| compound | symmetry | method | remark | result |
|---|---|---|---|---|
| CdHgCl4 | C2/m | DFT (LDA) | without LO-TO splitting | top zone-centre optical mode 238 cm^-1 |
| V2HfSi | Fm-3m | revPBE | doubtful | electronic DOS in a window of about ±0.2 eV centered on the Fermi energy 0.957 states/eV per atom; average Fermi velocity 1.917 10⁵ m/s |